rev-vdW-DF2 predicts that SiClOC(CH3)(CHC(CH3)(O)) on the Si-terminated CoSi2(111) surface has a nearest-neighbour O_ads–Si_surf distance of 1.73 Å, a nearest-neighbour C_ads–Co_surf distance of 2.29 Å, a nearest-neighbour C_ads–Si_surf distance of 1.95 Å, a nearest-neighbour Si_ads–Co_surf distance of 2.19 Å, a shortest Si_ads–Si_surf distance of 2.46 Å and a longest C–C bond in the adsorbed species of 1.52 Å.

rev-vdW-DF2 gives acac adsorbed on Ni/Si-terminated NiSi(111) (acac: acetylacetonate) a nearest-neighbour O_ads–Si_surf distance of 1.69 Å, a nearest-neighbour C_ads–Si_surf distance of 1.95 Å, a longest C–C bond in the adsorbed species of 1.52 Å and a longest C-O bond length in the adsorbate of 1.44 Å.

rev-vdW-DF2 gives O2 on Si-terminated tetragonal MoSi2(112) with 12.1 preadsorbed O atoms per nm² (1.24 nm² surface supercell) (remark: the surface itself rearranges; it may split as it lands; the layer has a lower arrangement that the search missed; may include a further rebuilding of the surface) a nearest-neighbour O_ads–Si_surf distance of 1.70 Å and an oxygen–oxygen bond length in the adsorbate of 1.50 Å.